Calculated properties

ordered HgSn0.5Ge0.5AsP (C2, No. 5) by r2SCAN+rVV10 => energy of mixing from Hg2SnGeP4 and Hg2SnGeAs4 in the I-4 structure 5.037 meV/atom